Computed values

## Ca2CeMoO6 (P21/c)
r2SCAN+U results
conduction-band effective mass at 6° from the normal to the (001) plane: 8.2 mₑ
effective mass of electrons at an angle of 6° to the crystallographic a axis: 18 mₑ
conduction-band effective mass along b: 21 mₑ

## Sc5CBi2Sb (P4/mmm)
r2SCAN meta-GGA results
optical absorption per unit volume of a small spherical particle in water between 400 and 700 nm: 13 μm²/μm³
optical absorption per unit volume of a small spherical particle in water between 700 and 1350 nm: 6.9 μm²/μm³